DFT results

| Compound | Case | Theory | Remark | Result |
|---|---|---|---|---|
| Mn at the coincidence interface of Ir(111) with TiN(001) | one solute atom per 1.02 nm², matched at 16:11 surface cells, rotated by 4.3°, TiN strained by 3.6% and 0.3% | r²SCAN | not checked against measurements; an idealized interface, with no sites tried inside the TiN | free-surface segregation energy, solute on the TiN fracture surface, referenced to a substitutional site in bulk iridium (negative if bound) 2.77 eV |
| Ta at the fcc Ir Σ9 (114)[1-10] symmetric tilt GB | one impurity atom per 1.25 nm² | r²SCAN | not checked against measurements; the parted cell's thin grains changed as it relaxed | FS segregation energy with the solute staying at the site exposed by cleavage, substitutional site in bulk Ir as zero (negative = bound) 0.11 eV |